Simulation summary

crystal & space group & functional & remark & result \\
\hline
Fe-Al compound Fe$_{2}$Al$_{3}$ & P$\bar{3}$m1, #164 & PBEsol+SOC & not the ground state & DOS within ~0.2 eV of E$_{F}$ 0.761 states/eV per atom; maximum spin magnetic moment on a single atom 1.830 μ_B; magnitude of the largest atomic orbital magnetic moment 0.073 μ_B \\
sodium silver gold telluride Na$_{2}$AgAuTe$_{2}$ & P$\bar{6}$m2, #187 & DFT-HSE06 & - & DOS within ~0.2 eV of E$_{F}$ 0.019 states/eV per atom \\
Fe2BC & Amm2 & DFT-r2SCAN & - & DOS within ~0.2 eV of E$_{F}$ 0.468 states/eV per atom; average Fermi velocity 3.346 10⁵ m/s; spin polarisation near the Fermi level -47.42 %; maximum spin magnetic moment on a single atom 2.740 μ_B \\
W-Pd compound WPd$_{3}$ & I4/mmm, #139 & OFR2 & - & DOS within ~0.2 eV of E$_{F}$ 0.644 states/eV per atom; average Fermi velocity 3.984 10⁵ m/s \\